Within PBEsol on rescaled r2SCAN geometries, the P interstitial in ZrN (space group Fm-3m) (P kicks out one N and occupies its site, PH3 and H2 partial pressures of 1 bar each, neglecting compound formation) (remark: not checked against measurements) is found to have a log10 of the equilibrium concentration of dissolved P in atoms per host atom at 100 °C of -76.3, a log10 of the equilibrium concentration of dissolved P in atoms per host atom at 400 °C of -41.9 and a log10 of the equilibrium concentration of dissolved P in atoms per host atom at 800 °C of -25.8. The P interstitial in TaSi2 (space group P6222) (p(PH3) = p(H2) = 1 bar, assuming no compound formation) was studied in r²SCAN (remark: not checked against measurements), where its log10 of the equilibrium concentration of dissolved P in atoms per host atom at 100 °C equals -54.7, its log10 of the equilibrium concentration of dissolved P in atoms per host atom at 400 °C equals -30.2 and its log10 of the equilibrium concentration of dissolved P in atoms per host atom at 800 °C equals -18.8. Within RPBE on rescaled r2SCAN geometries, the P interstitial in TiSi2 (space group Fddd) (P kicks out one Si and occupies its site, PH3 and H2 partial pressures of 1 bar each, neglecting compound formation) (remark: not checked against measurements; the lowest interstitial has a host atom off its site, which may take a high barrier to reach; in the undisturbed crystal it would dissolve less, bind to vacancies more strongly and perhaps move faster) is found to have a log10 of the equilibrium concentration of dissolved P in atoms per host atom at 100 °C of -27.8, a log10 of the equilibrium concentration of dissolved P in atoms per host atom at 400 °C of -14.7 and a log10 of the equilibrium concentration of dissolved P in atoms per host atom at 800 °C of -8.5. Within r²SCAN, the P interstitial in TiAlN2 (space group I41/amd) (kick-out configuration with P on the N site, in equilibrium with 1 bar P2, provided no compound precipitates) (remark: not checked against measurements; the small cell strains the interstitial, raising its energy) is found to have a log10 of the equilibrium concentration of dissolved P in atoms per host atom at 100 °C of -96.1, a log10 of the equilibrium concentration of dissolved P in atoms per host atom at 400 °C of -55.5 and a log10 of the equilibrium concentration of dissolved P in atoms per host atom at 800 °C of -36.6.